Computed values

- Sr6TiO8 (Fm-3m): r²SCAN mean Bader charge on strontium atoms 1.55 e, mean Bader charge on titanium atoms 2.30 e, mean Bader charge on oxygen atoms -1.45 e